Computed values

We ran r²SCAN+rVV10 on a surface W atom (bonded to 10 W, and to 2 C of the adsorbate; level with the adsorbate-free surface's top heavy atom) beside reacted W(CO)6 (split into C5O5W (on W) and CO (on W)) on bare W(110) (coverage 0.88 per nm²) (remark: other products may be lower) and found that its shortest bond length W-W is 2.67 Å, its longest bond length W-W is 3.32 Å, its shortest bond length W-C (to the adsorbate) is 2.09 Å and its longest bond length W-C (to the adsorbate) is 2.43 Å.